Calculated properties

* BeHf2Si (Amm2), spin-orbit: if heavy: the Boltzmann equation for a metal (on r2SCAN's electron-phonon coupling, with PBEsol's spin-orbit correction) resistivity due to electron-phonon scattering at 300 K 23.83 uOhm cm, r2SCAN electron-phonon resistivity at 300 K in the lowest-resistivity direction, including any SOC correction 15.91 uOhm cm, ratio of worst-direction to best-direction resistivity in r2SCAN, after any SOC correction 2.23, electron MFP at 300 K (r²SCAN, incl. SOC correction if any) 5.9 nm, r2SCAN Drude scattering time τ of electrons at 300 K, including any SOC correction 11.1 fs, line resistivity at 8 nm linewidth and 300 K (square cross-section, r2SCAN with any spin-orbit coupling correction) 22.1 uOhm cm
* CuPtNiFe (Pmmm): phonons alone in PBEsol, with the spins held in order, at 300 K resistivity due to electron-phonon scattering at 300 K 3.82 uOhm cm, electron MFP for e-ph scattering ℓe-ph(300 K) 44.0 nm
* ditantalum boride (Ta2B) (I4/m), spin-orbit: if heavy: the Boltzmann equation for a metal (on r2SCAN's electron-phonon coupling, with PBEsol's spin-orbit correction) resistivity due to electron-phonon scattering at 300 K 21.40 uOhm cm, r2SCAN electron-phonon resistivity at 300 K in the lowest-resistivity direction, including any SOC correction 14.54 uOhm cm, ratio of worst-direction to best-direction resistivity in r2SCAN, after any SOC correction 1.93, electron MFP at 300 K (r²SCAN, incl. SOC correction if any) 7.2 nm, r2SCAN Drude scattering time τ of electrons at 300 K, including any SOC correction 13.1 fs, line resistivity at 8 nm linewidth and 300 K (square cross-section, r2SCAN with any spin-orbit coupling correction) 21.1 uOhm cm
* PtNi2Fe (P4/mmm): phonons alone in PBEsol, with the spins held in order, at 300 K resistivity due to electron-phonon scattering at 300 K 3.08 uOhm cm, electron MFP for e-ph scattering ℓe-ph(300 K) 49.2 nm
* FeCo4Ni3 (I4/mmm): phonons alone in PBEsol, with the spins held in order, at 300 K resistivity due to electron-phonon scattering at 300 K 2.37 uOhm cm, electron MFP for e-ph scattering ℓe-ph(300 K) 61.6 nm
* Sc3BiAs2 (P-3m1), spin-orbit: if heavy: the Boltzmann equation for a metal (on r2SCAN's electron-phonon coupling, with PBEsol's spin-orbit correction) resistivity due to electron-phonon scattering at 300 K 39.81 uOhm cm, r2SCAN electron-phonon resistivity at 300 K in the lowest-resistivity direction, including any SOC correction 32.22 uOhm cm, ratio of worst-direction to best-direction resistivity in r2SCAN, after any SOC correction 2.34, electron MFP at 300 K (r²SCAN, incl. SOC correction if any) 9.4 nm, r2SCAN Drude scattering time τ of electrons at 300 K, including any SOC correction 18.6 fs, line resistivity at 8 nm linewidth and 300 K (square cross-section, r2SCAN with any spin-orbit coupling correction) 66.3 uOhm cm
* InRu2P (Pmmn), spin-orbit: if heavy: phonons alone in r2SCAN, at 300 K resistivity due to electron-phonon scattering at 300 K 22.68 uOhm cm, electron MFP at 300 K (r²SCAN, incl. SOC correction if any) 9.8 nm
* AlZnNi2 (Fm-3m), spin-orbit: if heavy: phonons alone in r2SCAN, at 300 K resistivity due to electron-phonon scattering at 300 K 6.07 uOhm cm, electron MFP at 300 K (r²SCAN, incl. SOC correction if any) 15.0 nm
* Cu4Pd4Ba5 (R-3m), spin-orbit: if heavy: phonons alone in r2SCAN, at 300 K resistivity due to electron-phonon scattering at 300 K 18.30 uOhm cm, electron MFP at 300 K (r²SCAN, incl. SOC correction if any) 13.7 nm
* L12 triiron aluminide: phonons alone in PBEsol, with the spins held in order, at 300 K resistivity due to electron-phonon scattering at 300 K 19.47 uOhm cm, electron MFP for e-ph scattering ℓe-ph(300 K) 11.4 nm; vs expt.: Fe3Al (Fm-3m): resistivity = 80 μΩ cm
* SnFe8 (R-3): phonons alone in PBEsol, with the spins held in order, at 300 K resistivity due to electron-phonon scattering at 300 K 15.23 uOhm cm, electron MFP for e-ph scattering ℓe-ph(300 K) 12.4 nm
* Ni8Fe (I4/mmm): phonons alone in PBEsol, with the spins held in order, at 300 K resistivity due to electron-phonon scattering at 300 K 1.92 uOhm cm, electron MFP for e-ph scattering ℓe-ph(300 K) 68.6 nm